Calculated properties

r2SCAN ΔSCF gives the Mg–H complex (Mg_C–H_i) in carbon (Fd-3m) (charge -1, atom: C with 3 C at 1.46 to 1.53 Å and 1 Mg at 1.78 Å, 1.8 Å from the defect) (remark: such values missed their lab check) a core-level C 1s binding-energy shift (relative to the perfect crystal) of -3.87 eV, an initial-state part of the C 1s shift (relative to the perfect crystal) of -3.96 eV and a final-state (screening) part of the C 1s shift (relative to the perfect crystal) of 0.09 eV.
HSE06 ΔSCF on r2SCAN+rVV10 geometries gives a C atom (in C2F3O2; bonded to 3 F and C) of the adsorbed product of the step OH* + CF3COOH → O2CCF3* + H2O on OH-terminated MgO(111) with a bridging OH density of 13.1 nm⁻² (θ = 1.09 nm⁻²) (remark: not checked against measurements; the product may have lower forms; less sure, as electrons probably drifted into a level that the hole pulls down) a core-level C 1s binding-energy shift (relative to C bonded to 3 F and C in gaseous CF3COOH) of -3.14 eV.
HSE06 ΔSCF on r2SCAN+rVV10 geometries gives a C atom (in C4H10AlO; bonded to H, O and 2 C) of reacted AlMe2(OiPr) (split into C4H10AlO (on O) and CH3 (on Si)) on a-SiO2 (4.1 OH/nm²) (θ = 0.69 nm⁻²) (remark: not checked against measurements; one small patch, and a learned potential made the glass; the surface is metastable, as it has a lower form; other products may be lower) a core-level C 1s binding-energy shift (relative to C bonded to H, O and 2 C in gaseous AlMe2(OiPr)) of 0.27 eV.
r2SCAN ΔSCF on r2SCAN+rVV10 geometries gives a C atom (bonded to 3 H and N; one of 2 alike) of intact adsorbed SiMe3(NMe2) on clean α-Al2O3(0001) surface (θ = 0.73 nm⁻²) (remark: not checked against measurements) a core-level C 1s binding-energy shift (relative to C bonded to 3 H and N in gaseous SiMe3(NMe2)) of -0.11 eV, an initial-state part of the C 1s shift (relative to C bonded to 3 H and N in gaseous SiMe3(NMe2)) of 0.87 eV and a final-state (screening) part of the C 1s shift (relative to C bonded to 3 H and N in gaseous SiMe3(NMe2)) of -0.98 eV.
r2SCAN ΔSCF on r2SCAN+rVV10 geometries gives a C atom (in C8H10O2Ru; bonded to 3 H and C; one of 2 alike) of the adsorbed product of the step Ru(dmbd)(CO)3 → Ru(dmbd)(CO)2* + CO* (dmbd = 2,3-dimethylbutadiene) on clean Rh(111) (θ = 1.01 nm⁻²) (remark: not checked against measurements; the product may have lower forms; a charge-transfer final state, so the main line may lie higher) a core-level C 1s binding-energy shift (relative to C bonded to 3 H and C in gaseous Ru(dmbd)(CO)3, after adding the adsorbate-free surface's work function) of -1.47 eV and a final-state (screening) part of the C 1s shift (relative to C bonded to 3 H and C in gaseous Ru(dmbd)(CO)3, after adding the adsorbate-free surface's work function) of -1.54 eV.
PBEsol ΔSCF on r2SCAN+rVV10 geometries gives a C atom (bonded to 3 H and C) of intact adsorbed BuSH on bare, unpassivated (110) NiAl (θ = 1.08 nm⁻²) (remark: not checked against measurements; the hole is probably overscreened in this small cell) a core-level C 1s binding-energy shift (relative to C bonded to 3 H and C in gaseous BuSH, after adding the adsorbate-free surface's work function) of -0.91 eV.
r2SCAN ΔSCF on r2SCAN+rVV10 geometries predicts that a C atom (in C2H6N; bonded to 3 H and N; one of 2 alike) of the adsorbed product of the step SiMe3(NMe2) → SiMe3* + NMe2* on bare (111) surface of cubic bixbyite In2O3 (θ = 0.56 nm⁻²) (remark: not checked against measurements; the product may have lower forms) has a core-level C 1s binding-energy shift (relative to C bonded to 3 H and N in gaseous SiMe3(NMe2)) of -0.78 eV, an initial-state part of the C 1s shift (relative to C bonded to 3 H and N in gaseous SiMe3(NMe2)) of 0.57 eV and a final-state (screening) part of the C 1s shift (relative to C bonded to 3 H and N in gaseous SiMe3(NMe2)) of -1.35 eV.
PBEsol ΔSCF on r2SCAN+rVV10 geometries gives a C atom (bonded to 3 H and C) of intact adsorbed BuOH on bare, unpassivated (100) TiN (θ = 0.86 nm⁻²) (remark: not checked against measurements; the hole is probably overscreened in this small cell) a core-level C 1s binding-energy shift (relative to C bonded to 3 H and C in gaseous BuOH, after adding the adsorbate-free surface's work function) of -1.49 eV.
RPBE ΔSCF on r2SCAN+rVV10 geometries predicts that a C atom (in C4H12NSi; bonded to 3 H and N; one of 2 alike) of reacted SiMe3(NMe2) (split into C4H12NSi (on Ir and O) and CH3 (on O)) on Ir(111), with a quarter layer of O in fcc hollows (2×2) (coverage 0.98 per nm²) (remark: not checked against measurements; other products may be lower) has a core-level C 1s binding-energy shift (relative to C bonded to 3 H and N in gaseous SiMe3(NMe2), after adding the adsorbate-free surface's work function) of -0.37 eV.
r2SCAN ΔSCF on r2SCAN+rVV10 geometries predicts that a C atom (in C9H24HfN3; bonded to 3 H and C; one of 3 alike) of the adsorbed product of the step Hf(NEtMe)4 → Hf(NEtMe)3* + NEtMe* on bare, unpassivated (-111) surface of the monoclinic polymorph of ZrO2 (θ = 0.75 nm⁻²) (remark: not checked against measurements; the product may have lower forms) has a core-level C 1s binding-energy shift (relative to C bonded to 3 H and C in gaseous Hf(NEtMe)4) of -0.15 eV, an initial-state part of the C 1s shift (relative to C bonded to 3 H and C in gaseous Hf(NEtMe)4) of 0.80 eV and a final-state (screening) part of the C 1s shift (relative to C bonded to 3 H and C in gaseous Hf(NEtMe)4) of -0.95 eV.
PBEsol ΔSCF on r2SCAN geometries predicts that C on O's site next to N on O's site in HfZrO4 (Pc) (polar orthorhombic phase, Hf and Zr in alternate (001) planes, charge +1, on the O site with 2 Hf at 2.12 to 2.24 Å and 2 Zr at 2.15 to 2.26 Å and the O site with 2 Hf at 2.13 to 2.25 Å and 2 Zr at 2.13 to 2.26 Å, atom: C with 1 N at 1.32 Å, 2 Zr at 2.20 to 2.23 Å and 2 Hf at 2.52 to 2.88 Å, part of the defect) (remark: such values missed their lab check) has a core-level C 1s binding-energy shift (relative to C on O's site at charge -2) of 4.40 eV.
RPBE ΔSCF on r2SCAN+rVV10 geometries predicts that a C atom (bonded to 2 H, C and Al; one of 3 alike) of intact adsorbed AlEt3 on (0001) face of ruthenium with 25% of its hcp hollows filled by oxygen in a 2×2 superstructure (θ = 0.99 nm⁻²) (remark: not checked against measurements) has a core-level C 1s binding-energy shift (relative to C bonded to 2 H, C and Al in gaseous AlEt3, after adding the adsorbate-free surface's work function) of -1.38 eV.
PBEsol ΔSCF on r2SCAN+rVV10 geometries predicts that a C atom (bonded to 2 O and C, and to Si of the surface) of intact adsorbed EtCOOH on bare NiSi(010), in the setting Pnma, whose b is the shortest axis (coverage 0.89 per nm²) (remark: not checked against measurements; the thin slab distorts; the surface is metastable, as it has a lower form; at best metastable, as a reacted form is lower; a bond of the surface opens) has a core-level C 1s binding-energy shift (relative to C bonded to 2 O and C in gaseous EtCOOH, after adding the adsorbate-free surface's work function) of -3.37 eV.
HSE06 ΔSCF on r2SCAN+rVV10 geometries predicts that a C atom (in C2H3O2; bonded to 3 H and C) of reacted acetic acid (split into C2H3O2 (on Hf) and H (on O)) on F-terminated amorphous HfO2 (6.7 F nm⁻²) (θ = 0.84 nm⁻²) (remark: not checked against measurements; one small patch, and a learned potential made the glass; the surface is metastable, as it has a lower form; other products may be lower) has a core-level C 1s binding-energy shift (relative to C bonded to 3 H and C in gaseous AcOH) of -0.45 eV.
r2SCAN ΔSCF on r2SCAN+rVV10 geometries predicts that a C atom (bonded to 3 H and C; one of 2 alike) of intact adsorbed 3-hexyne on clean Mo(110) (θ = 0.89 nm⁻²) (remark: not checked against measurements) has a core-level C 1s binding-energy shift (relative to C bonded to 3 H and C in gaseous hexyne, after adding the adsorbate-free surface's work function) of -1.09 eV, an initial-state part of the C 1s shift (relative to C bonded to 3 H and C in gaseous hexyne, after adding the adsorbate-free surface's work function) of 0.94 eV and a final-state (screening) part of the C 1s shift (relative to C bonded to 3 H and C in gaseous hexyne, after adding the adsorbate-free surface's work function) of -2.03 eV.
r2SCAN ΔSCF on r2SCAN+rVV10 geometries predicts that a C atom (in C2H3O2; bonded to 2 O and C, and to La of the surface) of reacted acetic acid (split into C2H3O2 (on La) and H (on O)) on clean h-La2O3(0001) surface (θ = 0.83 nm⁻²) (remark: not checked against measurements; other products may be lower; a little less sure, as it converged slowly) has a core-level C 1s binding-energy shift (relative to C bonded to 2 O and C in gaseous AcOH) of -2.08 eV and a final-state (screening) part of the C 1s shift (relative to C bonded to 2 O and C in gaseous AcOH) of -1.91 eV.
RPBE ΔSCF on r2SCAN+rVV10 geometries predicts that a C atom (bonded to 4 Si of the surface) of reacted CF (split into C (on Si) and F (on Si)) on adsorbate-free CoSi2(111) cut to expose an intact Si-Co-Si sandwich layer (θ = 0.91 nm⁻²) (remark: not checked against measurements; other products may be lower) has a core-level C 1s binding-energy shift (relative to C bonded to 4 H in gaseous CH4, after adding the adsorbate-free surface's work function) of -3.08 eV.
PBEsol ΔSCF on r2SCAN+rVV10 geometries gives a C atom (bonded to 3 H and N; one of 8 alike) of intact adsorbed Zr(NMe2)4 on clean (100) surface of silicon with p(2×2) ordering of buckled dimers (θ = 0.85 nm⁻²) (remark: not checked against measurements) a core-level C 1s binding-energy shift (relative to C bonded to 3 H and N in gaseous Zr(NMe2)4) of 0.09 eV.
PBEsol ΔSCF on r2SCAN+rVV10 geometries predicts that a C atom (in C5HF6O2; bonded to O and 2 C; one of 2 alike) of reacted hexafluoroacetylacetone (enol) (split into C5HF6O2 (on Ti) and H (on O)) on bare, unpassivated (101) surface of the anatase polymorph of TiO2 (θ = 0.86 nm⁻²) (remark: not checked against measurements; other products may be lower; less sure, as electrons probably drifted into a level that the hole pulls down) has a core-level C 1s binding-energy shift (relative to C bonded to O and 2 C in gaseous Hhfac, 1.31, 1.36 and 1.52 Å from its heavy neighbours) of -1.49 eV.
RPBE ΔSCF on r2SCAN+rVV10 geometries gives a C atom (in C10H9Ru; bonded to H, 2 C and Ru; one of 9 alike) of reacted RuCp2 (split into C10H9Ru (on Co) and H (on Co)) on bare Co(0001) (coverage 1.19 per nm²) (remark: not checked against measurements; other products may be lower; the hole is probably overscreened in this small cell; a charge-transfer final state, so the main line may lie higher) a core-level C 1s binding-energy shift (relative to C bonded to H, 2 C and Ru in gaseous RuCp2, after adding the adsorbate-free surface's work function) of -0.23 eV.
RPBE ΔSCF on r2SCAN+rVV10 geometries gives a C atom (bonded to 2 H, C and Al, and to Ti of the surface) of intact adsorbed AlEt3 on clean (001)-oriented C54 TiSi2 surface (θ = 0.64 nm⁻²) (remark: not checked against measurements; the thin slab distorts; the surface is metastable, as it has a lower form) a core-level C 1s binding-energy shift (relative to C bonded to 2 H, C and Al in gaseous AlEt3, after adding the adsorbate-free surface's work function) of -1.61 eV.
r2SCAN ΔSCF on r2SCAN+rVV10 geometries predicts that a C atom (bonded to H, O and 2 C; one of 4 alike) of intact adsorbed Ti(OiPr)4 on β-Si3N4(0001) surface with 6.0 NH2 and 6.0 NH groups per nm² (θ = 0.67 nm⁻²) (remark: not checked against measurements) has a core-level C 1s binding-energy shift (relative to C bonded to H, O and 2 C in gaseous Ti(OiPr)4) of -1.17 eV, an initial-state part of the C 1s shift (relative to C bonded to H, O and 2 C in gaseous Ti(OiPr)4) of -0.33 eV and a final-state (screening) part of the C 1s shift (relative to C bonded to H, O and 2 C in gaseous Ti(OiPr)4) of -0.84 eV.
HSE06 ΔSCF on r2SCAN+rVV10 geometries predicts that a C atom (in C9H24HfN3; bonded to 3 H and N; one of 3 alike) of the adsorbed product of the step O-H* + Hf(NEtMe)4 → O-Hf(NEtMe)3* + HNEtMe on Ge(100)-(2×1) with one OH and one H coadsorbed on each dimer in a non-alternating arrangement along the row (θ = 0.78 nm⁻²) (remark: not checked against measurements; the product may have lower forms) has a core-level C 1s binding-energy shift (relative to C bonded to 3 H and N in gaseous Hf(NEtMe)4) of -0.29 eV.
r2SCAN ΔSCF on r2SCAN+rVV10 geometries predicts that a C atom (in CH3; bonded to 3 H, and to 3 W of the surface) of reacted SiMe2(NMe2)2 (split into C5H15N2Si (on W) and CH3 (on W)) on clean W(110) (θ = 0.88 nm⁻²) (remark: not checked against measurements; other products may be lower) has a core-level C 1s binding-energy shift (relative to C bonded to 3 H and Si in gaseous SiMe2(NMe2)2, after adding the adsorbate-free surface's work function) of -0.16 eV, an initial-state part of the C 1s shift (relative to C bonded to 3 H and Si in gaseous SiMe2(NMe2)2, after adding the adsorbate-free surface's work function) of 2.98 eV and a final-state (screening) part of the C 1s shift (relative to C bonded to 3 H and Si in gaseous SiMe2(NMe2)2, after adding the adsorbate-free surface's work function) of -3.14 eV.
PBEsol ΔSCF on r2SCAN geometries predicts that the C–C complex (C_S–C_S) in 2H-tungsten disulfide (2H polytype, at the measured lattice, charge -2, atom: C with 1 C at 1.74 Å and 3 W at 2.03 Å, part of the defect) (remark: such values missed their lab check) has a core-level C 1s binding-energy shift (relative to C on S's site at charge -2) of 0.79 eV.
HSE06 ΔSCF predicts that a C atom (bonded to 4 Si at 1.88 to 1.90 Å; 6.4 Å into the 4H-SiC from the interface at the Si face (0001) of 4H-SiC) in a stack of SiO2 on the {0001} faces of 4H-SiC (structural model 4) (remark: atoms' shifts narrowly missed their lab check; one small model of the interface) has a core-level C 1s binding-energy shift (relative to the mean line inside the 4H-SiC) of 0.00 eV.
RPBE ΔSCF on r2SCAN+rVV10 geometries predicts that a C atom (bonded to 3 F and C) of intact adsorbed CF3COOH on clean Cu(111) (θ = 1.14 nm⁻²) (remark: not checked against measurements; a charge-transfer final state, so the main line may lie higher) has a core-level C 1s binding-energy shift (relative to C bonded to 3 F and C in gaseous CF3COOH, after adding the adsorbate-free surface's work function) of -1.97 eV.
PBEsol ΔSCF on r2SCAN geometries predicts that a C vacancy in 4H-silicon carbide (P63mc) (4H polytype, charge -2, on the C site with 4 Si at 1.89 Å, atom: C with 4 Si at 1.85 to 2.14 Å, 3.0 Å from the defect) (remark: such values missed their lab check) has a core-level C 1s binding-energy shift (relative to the same site in the perfect crystal) of -1.25 eV and a core-level C 1s binding-energy shift (relative to the mean over C's sites in the perfect crystal) of -1.23 eV.
RPBE ΔSCF on r2SCAN+rVV10 geometries predicts that a C atom (in C3H9Si; bonded to 3 H and Si; one of 3 alike) of the adsorbed product of the step SiMe3(NMe2) → SiMe3* + NMe2* on bare Al(111) (coverage 0.91 per nm²) (remark: not checked against measurements; the product may have lower forms) has a core-level C 1s binding-energy shift (relative to C bonded to 3 H and Si in gaseous SiMe3(NMe2), after adding the adsorbate-free surface's work function) of -1.78 eV.